formula  symmetry  case  method  result
GaAlNP  P-4m2  Pb substituting for Al, 1 in 8  HSE06 hybrid DFT  average DOS within approximately ±0.4 eV of the Fermi level 0.053 states/eV per atom
hexagonal AuBPd3Y  P6/mmm, No. 191  hafnium incorporated on the yttrium sublattice (HfY) (18-fold site), 1 in 6  r²SCAN+SOC  average DOS within approximately ±0.4 eV of the Fermi level 0.405 states/eV per atom
trigonal BaSiSnSrZn2  P3m1, No. 156  -  r2SCAN meta-GGA  average DOS within approximately ±0.4 eV of the Fermi level 0.266 states/eV per atom
tetragonal Ag2Cu4Ni  I4mm, No. 107  neutral vacant nickel site (VNi), 35-atom cell  r²SCAN+rVV10  average DOS within approximately ±0.4 eV of the Fermi level 0.402 states/eV per atom
C15 Co2Ti  -  gold incorporated on the cobalt sublattice (AuCo), 1 in 16  HSE06 hybrid DFT  average DOS within approximately ±0.4 eV of the Fermi level 0.457 states/eV per atom; spin polarization P close to the Fermi level -4.31 %; largest on-site spin moment 1.783 μ_B
famatinite Cu3SbS4  I-42m  -  DFT-LDA  average DOS within approximately ±0.4 eV of the Fermi level 0.264 states/eV per atom
tetragonal CaNRh  P42/mmc, No. 131  neutral vacant rhodium site (VRh), 24-atom cell  r²SCAN+SOC  average DOS within approximately ±0.4 eV of the Fermi level 0.478 states/eV per atom
tetragonal BaGe3Ir  I4mm, No. 107  antimony incorporated on the germanium sublattice (SbGe) (4-fold site), 1 in 15  DFT (PBEsol)  average DOS within approximately ±0.4 eV of the Fermi level 0.358 states/eV per atom
Ir3RhIn4  I4/mmm  -  HSE06 hybrid DFT  average DOS within approximately ±0.4 eV of the Fermi level 0.358 states/eV per atom
AlB2-type B2Sc  -  oxygen incorporated on the boron sublattice (OB), 1 in 16  DFT-LDA  average DOS within approximately ±0.4 eV of the Fermi level 0.259 states/eV per atom
monoclinic Al8Pd19Pt  C2, No. 5  -  SOGGA  average DOS within approximately ±0.4 eV of the Fermi level 0.380 states/eV per atom
Y2TaPt4Ge3  C222  -  HSE06 hybrid DFT  average DOS within approximately ±0.4 eV of the Fermi level 0.417 states/eV per atom